crystal; symmetry; system; method; remark; result
bare silicon (001) surface with a 2×1 reconstruction; -; "band of the twist of SiH2 bonded to two Si (mixed with the motion of the slab's own bonds; one mode per cell) at the reacting site after the step SiH2(g) → SiH2* (at the two atoms of one dimer (bare Si and bare Si)), slab model with a cell area of 2.4 nm²"; DFT (PBEsol); the product may have lower forms; wave number (harmonic) 524 cm⁻¹
4H-SiC; P63mc; F on C's site next to Ga on Si's site, 4H polytype, charge 0, Cs symmetry, local vibrational mode: the only one, mainly a stretch of Si-F, in a phonon gap; PBEsol at r2SCAN's lattice; its lab check passed, but had no case like this; wave number within the harmonic approximation 661 cm⁻¹